We ran DFT-PBEsol on MgSc<sub>3</sub>Fe<sub>2</sub> [P4/mmm] and found that its mean atomic volume is 17 A^3/atom.

When In<sub>2</sub>GaAl<sub>2</sub>BAs<sub>6</sub> [Cm] is calculated with PET-OMAD-S (machine-learned potential), the mean atomic volume is 23 A^3/atom.

We ran DFT-PBEsol on Sc<sub>3</sub>ZnO [Pm-3m] and found that its mean atomic volume is 16 A^3/atom.

We ran DFT-r2SCAN on InAl4PAs4 [Cm] and found that its mean atomic volume is 23 A^3/atom.

When MgSb<sub>2</sub> [Cmce] is calculated with PET-OMAD-S (machine-learned potential), the mean atomic volume is 28 A^3/atom.

We ran PET-OMat-S (machine-learned potential) on Cu<sub>2</sub>MgTiSTe<sub>3</sub> [Cm] and found that its mean atomic volume is 27 A^3/atom.

When LaCN2F [P21/m] is calculated with PET-MAD-S 1.6 (machine-learned potential), the mean atomic volume is 14 A^3/atom.

We ran rVV10 on Pb<sub>2</sub>CdO<sub>2</sub>Br<sub>2</sub> [C2/m] and found that its mean atomic volume is 24 A^3/atom.

We ran DFT-PBEsol on Pt<sub>6</sub>Pd<sub>5</sub>Ga [Immm] and found that its mean atomic volume is 15 A^3/atom.

When Ba8Mg2InSn [I4/mmm] is calculated with N12, the mean atomic volume is 47 A^3/atom.

We ran DFT-PBEsol on Sn2Ge5C [P1] and found that its mean atomic volume is 22 A^3/atom.

We ran DFT-PBEsol on TaTiAl2 [P4/mmm] and found that its mean atomic volume is 16 A^3/atom.